In-Ga-Zn oxide (amorphous, 2:1:1 metal atomic ratio), O atom (bonded to 1 In, 1 Ga and 2 Zn; 2.85 Å from the defect) at an O vacancy holding two H (charge +2; as one H on metal and a hydroxyl; the missing O was bonded to 2 In and 2 Zn; nearest metals Zn at 1.9 Å, In at 2.2 Å, In at 2.2 Å, Zn at 2.6 Å and Zn at 3.5 Å) by r2SCAN (remark: not checked against measurements; a learned potential made the glass; without the cell's charged background, about 0.2 eV higher per unit of positive charge; with the core hole its sign may differ) -> initial-state oxygen 1s core-electron binding energy minus its mean value in the film without defects 0.63 eV, O 1s binding energy shift without final-state effects, relative to the same atom in the absence of the defect 0.20 eV
reduced-density amorphous InGaZnO4 (ρ = 5.24 g cm⁻³), Ga atom (neighbours O at 1.88, 1.89, 1.90 and 2.04 Å; nearest metal Zn at 3.01 Å; 1.94 Å from the defect) at an O vacancy (charge +1; the missing O was bonded to 1 In, 2 Ga and 1 Zn; nearest metals Ga at 1.8 Å, Ga at 1.9 Å, In at 2.7 Å, Zn at 2.9 Å and Zn at 3.7 Å) by r2SCAN (remark: not checked against measurements; a learned potential made the glass; this method's Ga and In couplings were 30 to 70% too small in two measured radicals; the isotropic part lacks core polarization; this form is never the stable one in HSE06) -> A_iso(⁶⁹Ga) 196 MHz, ⁶⁹Ga principal hyperfine coupling (smallest in magnitude) 177 MHz, intermediate-magnitude ⁶⁹Ga A-tensor principal component 179 MHz, principal value of A(⁶⁹Ga) with the largest magnitude 231 MHz
a-HfO2 with a surface OH coverage of 6.7 per nm², reaction Hf(NMe2)4 → HfC8H24N4(H)* (in which the surface's O-H bond parts, with what it took from the surface in brackets; Hf(NMe2)4 = tetrakis(dimethylamido)hafnium) at a full inhibitor layer of methanesulfonic acid (bound by MeSO3H + OH* → CH3SO3* + H2O; 4.2 per nm²), less one molecule per cell,, in-plane cell area 1.19 nm² by rev-vdW-DF2//r2SCAN+rVV10 (remark: not checked against measurements; one patch of a glass that a learned potential made; the reference layer relaxed to a lower form) -> ΔE_r for forming the adsorbed products from the non-interacting reactants -0.87 eV
Al2O3(0001) (α phase, clean surface), ordered monolayer of the phosphonic acid C11H25O4P (R-PO(OH)2 → RPO3H* + H*, R = 11-hydroxyundecyl, H* on a surface anion), packing density 5.11 molecules/nm², 1 per supercell by optB88-vdW on rev-vdW-DF2 geometries (remark: this kind of calculation missed its lab check; such changes were mostly too negative; protons moved, so the layer isn't quite the equation's product; includes a rearrangement of the surface) -> ΔΦ (vacuum level shift, no band bending) -0.87 eV
the gas-phase reaction HfCpCl3 + cyclo[CH2SiH2CH2SiH2] → Hf(CH2SiH2CH2SiH2Cl)CpCl2, second reactant: a molecular model of a carbosilane ring of two Si; surface modeled: a low-k organosilicate by ωB97X-D3(BJ) (remark: another of the model's groups binds in the highest saddle, which may lie too low) -> Δ‡S at 298 K and 1 bar (singlet PES, referenced to separated reactants) -206.5 J/(mol K), zero-point energy correction to the activation enthalpy from separated reactants (singlet pathway) 6.7 kJ mol⁻¹
pristine W(110), (cyclopentadienyl)tris(dimethylamido)hafnium adsorbed on a full inhibitor layer of 2,2,6,6-tetramethyl-3,5-heptanedione (enol) (bound by Hthd → C11H19O2* + ½ H2; 1.3 per nm²), less one molecule per cell,, in-plane cell area 1.48 nm² by rev-vdW-DF2//r2SCAN+rVV10 (remark: not checked against measurements) -> E_ads of the molecule (negative = bound) -2.23 eV
co-substituted antipolar Pbca-Hf0.5Zr0.5O2 with Ga at a cation fraction of 3.12% and F at an anion fraction of 1.56%, no applied stress, one SQS realization with cell contents Zr16Hf15GaO63F by r2SCAN+rVV10 -> cell volume normalized per cation site 33.17 Å3
pristine (010) facet of Pnma NiSi (smallest lattice constant b), surface Si atom (bonded to 4 Ni and Si, and to C of the adsorbate; level with the adsorbate-free surface's top heavy atom) beside intact adsorbed Mo(CO)6, θ = 0.89 nm⁻² by r2SCAN on r2SCAN+rVV10 geometries (remark: the thin slab distorts; the surface is metastable, as it has a lower form; at best metastable, as a reacted form is lower; a bond of the surface opens) -> Bader effective charge of silicon in the ground state 1.04 e, final-state Bader charge of Si, including the core-hole charge 0.16 e
gaseous [MoI4]2 by ωB97M-V//PBE0-D3(BJ) (remark: a ground state's spin is unsure) -> spin multiplicity of the lowest-energy spin state 5
a-In-Zn-O (cation ratio In:Zn = 1:3), O atom (of a hydroxyl; neighbours Zn at 2.05 Å (which has 4 O), Zn at 2.06 Å (4 O), Zn at 2.08 Å (5 O); H at 0.985 Å; 0.98 Å from the defect) at interstitial H (charge +1; as a hydroxyl; nearest metals Zn at 2.5 Å, Zn at 2.5 Å, Zn at 2.6 Å, Zn at 2.6 Å and Zn at 2.6 Å), broadened by 1 eV, energy scale aligned to the experimental peak of ZnO by r2SCAN with half a core hole (remark: not checked against measurements; a learned potential made the glass; includes a lasting rearrangement of the glass) -> absolute height of the 1st of 3 peaks in the oxygen K-edge absorption spectrum 1.03 Mb, oxygen K-edge photoabsorption cross section at peak 2 of 3 1.60 Mb, O K-edge absorption cross section at the 3rd of 3 peaks 0.72 Mb
V_O + V_O (adjacent, same plane) in freestanding 1L SnO by r2SCAN+rVV10 (remark: an unsure charge correction; such values missed their lab check) -> charge-state transition level (2+/+) referenced to the VBM 0.77 eV, charge-state transition level (2+/+) under the CBM 2.65 eV, (+2/+1) charge transition level relative to the vacuum level -5.08 eV
pristine Ir(111) surface, reaction SiH2Cl* → SiH2* + Cl* (further dissociation; following SiH2Cl2 → SiH2Cl* + Cl*; the grafted Si is bonded to two Ir of the surface), in-plane supercell area 1.02 nm² by r2SCAN+rVV10 (remark: not checked against measurements; a ligand had already left the adsorbed group, unlike in the equation; the starting fragment isn't quite the equation's) -> ΔE_rxn 0.01 eV, ΔE to the best-site product found -0.17 eV
LaPdSn2 (Cmcm, No. 63), r2SCAN-relaxed structure, a < c < b by PBEsol -> Sharvin conductance per unit area through the (001) plane 0.467 ×10¹⁵ S/m², Sharvin conductance per unit area through the (100) plane 0.431 ×10¹⁵ S/m², Sharvin conductance per unit area through the (010) plane 0.286 ×10¹⁵ S/m², Sharvin conductance per unit area through the (110) plane 0.428 ×10¹⁵ S/m², Sharvin conductance per unit area through the (101) plane 0.437 ×10¹⁵ S/m², Sharvin conductance per unit area through the (011) plane 0.460 ×10¹⁵ S/m²
gas-phase dissociative ionization e⁻ + InMe2(nPr) → InMe2⁺ + nPr + 2 e⁻ by r2SCAN-D4//ωB97X-D3(BJ) (remark: not checked against measurements) -> minimum energy thermochemically required for the reaction at 0 K 8.12 eV
the gas-phase reaction BMe2(OPh) → BMe2 + OPh by a collision-limit estimate on r2SCAN-D4//PBE0-D3(BJ) (remark: not checked against measurements) -> log10 of the upper limit to the high-pressure-limit rate constant (s⁻¹) at 200 °C -31.2, log10 of the upper limit to the high-pressure-limit rate constant (s⁻¹) at 300 °C -22.3, log10 of the upper limit to the high-pressure-limit rate constant (s⁻¹) at 400 °C -16.0
cluster of 6 Ru atoms on Ru(0001), non-reacted adsorption configuration by PBEsol (remark: the same calculation in r2SCAN+rVV10 missed its lab check) -> energy of the heaped or upright form less the flat-lying form 1.58 eV
interstitial oxygen in amorphous indium gallium zinc oxide (In:Ga:Zn = 1:1:4), at a site where it rests at charge 0 as a peroxide ion, with O bonded to Zn at 2.03 Å, Zn at 2.10 Å, Zn at 2.11 Å, and O bonded to Zn at 1.96 Å, In at 2.26 Å by r2SCAN (remark: a learned potential made the glass; not checked against measurements, and a related check on crystals missed; a single hole may be bound too weakly; one site in one model) -> charge-state transition level (0/-) under the CBM 0.42 eV, charge-state transition level (-/2-) under the CBM 0.68 eV, charge-state transition level (0/-) referenced to the VBM 0.80 eV, charge-state transition level (-/2-) referenced to the VBM 0.54 eV
Si (silicon), Co_{Si}, charge 0, spin 1/2, about C3v symmetry, nucleus: Co with 4 Si at 2.31 to 2.33 Å, part of the defect and with the most spin by PBEsol on HSE06 geometries (remark: transition-metal guests' couplings missed their lab check; not fully relaxed; another electronic state than HSE06's; may be spin-contaminated; the orbital term is left out, and may be large) -> ⁵⁹Co Fermi contact coupling constant -20.4 MHz, anisotropic ⁵⁹Co hyperfine parameter b (A∥ = a + 2b) 76.4 MHz
Ta (Im-3m), in shear on (110) along [001], other stresses relaxed by r2SCAN -> separation of the neighboring tantalum atoms pulled apart most when sheared to 0% strain 2.860 Å, separation of the neighboring tantalum atoms pulled apart most when sheared to 1.4% strain 2.879 Å, separation of the neighboring tantalum atoms pulled apart most when sheared to 3.5% strain 2.907 Å, separation of the neighboring tantalum atoms pulled apart most when sheared to 7% strain 2.953 Å, separation of the neighboring tantalum atoms pulled apart most when sheared to 10.5% strain 3.000 Å, separation of the neighboring tantalum atoms pulled apart most when sheared to 14% strain 3.058 Å
N adsorbed on the Co/Si-terminated CoSi(100) surface with 15.4 preadsorbed Si atoms per nm², slab cell with a surface area of 1.17 nm² by rev-vdW-DF2 (remark: this method missed its lab check on clean surfaces; the surface itself rearranges) -> formation energy referenced to gas-phase NH3 and H2 -0.52 eV, change in adsorption energy relative to the clean surface (positive = weaker binding) -1.30 eV
bare TiN(100) following hydrogen adsorption, 11.2 × 10¹⁴ cm⁻² H added, reaction 1/2 H2(g) → H(surface), 0.71 nm² slab cell by RPBE//r2SCAN+rVV10 (remark: not checked against measurements; a rebuilt layer, which a real surface needn't reach) -> mean energy change of the reaction on going from zero to this coverage 0.13 eV, mean differential reaction energy over the coverage step from 8.4 per nm² to this coverage 0.17 eV
InP (indium phosphide) (F-43m, No. 216), antiphase boundary on (110), after in-plane rigid-body translation from the ideal configuration by LDA on r2SCAN geometries (remark: not checked against measurements) -> fault energy per unit area 381 mJ/m²
HfSi2 (hafnium disilicide) (Cmcm, No. 63), antisite disorder, chemical long-range order 0.76 on a scale from 0 for random to 1 for ordered by PBEsol (remark: the lattice partly rebuilt itself on relaxing) -> density ρ 7.95 g/cm^3, volume change relative to the perfect crystal with the same number of lattice sites (uncertainty at least 0.5 percentage points) 2.8 %
wurtzite GaN (P63mc), interstitial Ta, in its lowest form at each charge by HSE06 (remark: the same atoms are lower as another defect; not checked against measurements) -> change in charged-state formation energy at E_F = VBM, q = +3, hydrostatic ΔV/V = -1.5% 421 meV, change in charged-state formation energy at E_F = VBM, q = +3, hydrostatic ΔV/V = +1.5% -410 meV, change in defect formation energy at -2% biaxial strain in the (001) plane for charge state +3, with the Fermi level at the VBM 1119 meV, change in defect formation energy at +2% biaxial strain in the (001) plane for charge state +3, with the Fermi level at the VBM -671 meV, change in defect formation energy at -1% strain under uniaxial stress along [100] for charge state +3, most favorable orientation, Fermi level at the VBM 294 meV, change in defect formation energy at +1% strain under uniaxial stress along [100] for charge state +3, most favorable orientation, Fermi level at the VBM -98 meV
clean (110) surface of RuAl, C atom (bonded to 3 F and C) of intact adsorbed CF3COOH, θ = 1.00 nm⁻² by PBEsol ΔSCF on r2SCAN+rVV10 geometries (remark: not checked against measurements) -> C 1s CLS (reference: C bonded to 3 F and C in CF3COOH gas, adsorbate-free surface WF added) -2.58 eV
PtSi (platinum silicide) (Pnma, No. 62), (101)-oriented surface, outer planes as cut: Pt/Pt/Pt2/Si at depths of 0.0/0.1/1.6/1.8 Å, axes: 5.7 × 3.6 × 6.0 Å by optB88-vdW//rev-vdW-DF2 (remark: not checked against measurements) -> γ_surf (at mid-range chemical potentials) 2.55 J m-2
zinc-blende GaP (F-43m), In on Ga's site, with the pure elements as reservoirs by HSE06 (remark: not checked against measurements) -> E_form (E_F at midgap) 0.63 eV, defect charge state q (E_F at midgap) 0.00 e, E_f(q = 0, E_F = E_VBM) 0.63 eV
Al3Li (Pm-3m, No. 221), Al_{i}, one host Li atom pushed out of its lattice position by LAK + defect scattering theory (remark: not checked against measurements; less reliable, as a host atom has left its site) -> dρ_0/dc (c → 0) 4.53 μΩ cm per at.%
(101) surface of α-cristobalite SiO2 with 4.9 Q³ silanols/nm², band of the antisymmetric deformation of CH3 bonded to Si (4 modes per cell) at the reacting site after the step O-H* + SiMe3Cl → O-SiMe2Cl* + CH4, 1.6 nm² per periodic cell by PBEsol (remark: such values missed their lab check in r2SCAN+rVV10; the product may have lower forms) -> intensity-weighted centroid of the harmonic frequencies 1376 cm^-1
H2O* dissociation to OH* + H* at the (111) surface of platinum by optB88-vdW//rev-vdW-DF2 (remark: the same calculation in rev-vdW-DF2 missed its lab check) -> reaction barrier measured from the adsorbed reactant 0.91 eV, E_a,app (from the gas-phase reactant) 0.50 eV
Nb (niobium), vacancy-mediated Mn diffusion on the Nb sublattice, path: the lowest for long-range travel by r2SCAN (remark: an unconfirmed saddle; the same calculation in PBEsol missed its lab check) -> migration volume (positive if pressure raises the barrier) 3.0 Å3, rate of change of the diffusion barrier with equibiaxial tensile strain in the (110) plane, lowest value over orientations -97 meV/%, strain derivative of the migration barrier for biaxial strain in the (110) plane (tensile positive), maximum over orientations 67 meV/%, dE_m/dε (uniaxial stress ∥ [100], tensile ε > 0) -10 meV/%
BaMgGe (P4/nmm, No. 129), r2SCAN lattice parameters and atomic positions by LAK + Boltzmann transport with a constant relaxation time (remark: the same calculation in r2SCAN missed its lab check on Hall coefficients for a constant mean free path; its Fermi surface is small, so slight doping could change this greatly; the mean Hall coefficient's sign depends on the scattering that is assumed; so anisotropic that a polycrystal's value can lie far from the mean) -> ordinary Hall coefficient R_0 at 295 K in a weak field parallel to a (negative for electron-like carriers) -21.9 ×10⁻¹⁰ m³/C, ordinary Hall coefficient R_0 in the low-field limit (T = 295 K, H ∥ c, negative for electrons) -36.5 ×10⁻¹⁰ m³/C, low-field ordinary Hall constant at 295 K, averaged over field directions (positive if hole-like) -26.8 ×10⁻¹⁰ m³/C